Calculated properties

We ran r2SCAN on a neutral Ge-on-Ti antisite defect (Ge<sub>Ti</sub>) (11-fold site) in tetragonal Ti<sub>5</sub>Ge<sub>2</sub>Sb [I4/mcm] (32-atom cell) and found that its near-Fermi-level density of states (DOS, window half-width ≈ 0.4 eV) is 0.863 states/eV per atom.
We ran r2SCAN on a neutral Ti-on-Mo antisite defect (Ti<sub>Mo</sub>) in monoclinic ZrTi<sub>2</sub>MoN<sub>2</sub> [P2/m] (24-atom cell) and found that its near-Fermi-level density of states (DOS, window half-width ≈ 0.4 eV) is 0.492 states/eV per atom.
We ran HSE12 on monoclinic In<sub>6</sub>P<sub>2</sub>As<sub>3</sub>Sb [P2/m] and found that its near-Fermi-level density of states (DOS, window half-width ≈ 0.4 eV) is 0.361 states/eV per atom.
We ran BLYP on Bi replacing Mo (Bi<sub>Mo</sub>) in rhombohedral MoAl<sub>5</sub> [R-3c] (1 in 8) and found that its near-Fermi-level density of states (DOS, window half-width ≈ 0.4 eV) is 0.364 states/eV per atom.